First-principles data

MgAl [Fd-3m] by MS2 → density of states within about 0.4 eV of the Fermi level 0.424 states/eV per atom